Computed values

GGA-PBEsol gives neutral Al_i in trigonal GaAlBi2 in No. 156 (supercell size: 36 atoms) (remark: doubtful) a near-Fermi-level density of states (DOS, window half-width ≈ 0.4 eV) of 0.149 states/eV per atom.